Computed values

- tungsten molybdenum vanadium sulfide WMo$_{2}$VS$_{8}$ (No. 156), neutral S-site vacancy (site 2 of 8), 36-atom cell: rVV10 mean outward shift of the defect site's first shell of neighbours 0.352 Å, largest shift of a host atom 1.471 Å
- Sb$_{2}$SeTe$_{2}$ (No. 2), I substituting for Se (6-fold site), 1 in 6: rVV10 theoretical gap between filled and empty levels 0.000 eV
- cesium lanthanum telluride CsLaTe$_{2}$ (No. 166): GAM (remark: doubtful: it includes the strain energy of another functional's geometry) energy of formation -1.2 eV/atom
- tetragonal SrHfO3 (I4/mcm), Sb substituting for Hf, 1 in 6: MACE-MPA-0 (machine-learned potential) substitution energy 7.0 eV
- intermetallic ScTaFe$_{4}$ (No. 216), neutral Fe-on-Sc antisite defect, 24-atom cell: PBEsol+DMFT largest lasting moment of a d shell in the paramagnet 2.286 μB, largest instantaneous moment of a d shell 2.619 μB
- intermetallic Ca$_{5}$Mg$_{4}$Al (No. 123), (101) surface, 7.6 Å film: GGA-PBEsol surface energy 0.8 J/m2
- FeSi-type AlPd, Hf substituting for Pd, 1 in 16: LDA (remark: doubtful: it includes the strain energy of another functional's geometry) substitution energy 2.4 eV
- niobium cobalt germanide NbCoGe (No. 62), (001) surface, 3.5 Å film: GGA-PBEsol density of states within about 0.2 eV of the Fermi level 1.324 states/eV per atom
- SnZrTe$_{2}$S$_{2}$, 2D sheet: LDA density of states within about 0.4 eV of the Fermi level 0.284 states/eV per atom
- α-W$_{2}$La$_{2}$O$_{9}$, Cd substituting for La (site 2 of 2), 1 in 4: TPSS (remark: doubtful: it includes the strain energy of another functional's geometry) substitution energy 8.9 eV
- intermetallic Ru$_{2}$PtCoAl$_{4}$ (No. 123), Fe substituting for Ru (site 1 of 2), 1 in 8: PBEsol+DMFT largest lasting moment of a d shell in the paramagnet 1.035 μB, largest instantaneous moment of a d shell 1.841 μB
- intermetallic Nb$_{14}$WPt (No. 65): GGA-PBEsol density of states within about 0.4 eV of the Fermi level 1.010 states/eV per atom
- intermetallic CrPt$_{2}$Pd (No. 123), neutral Cr-site vacancy, 32-atom cell: PBEsol+DMFT largest lasting moment of a d shell in the paramagnet 3.700 μB, largest instantaneous moment of a d shell 3.903 μB
- Ta2Al (I41/amd), Ti substituting for Ta (next to 6 Al and 6 Ta), 1 in 16: r²SCAN+SOC density of states within about 0.4 eV of the Fermi level 0.508 states/eV per atom
- zirconium tantalum selenide Zr$_{2}$TaSe$_{6}$ (No. 2), As substituting for Se (next to 2 Ta and 1 Zr), 1 in 24: r²SCAN+D3(BJ) lattice constant a 3.678 Å, lattice constant b 7.673 Å, lattice constant c 8.429 Å, mean distance from the doped site to its 3 nearest neighbours 2.583 Å, change in volume per atom 0.281 %
- Y$_{5}$SiSe$_{4}$ (No. 87), (100) surface, 18.1 Å film: r²SCAN surface energy 1.0 J/m2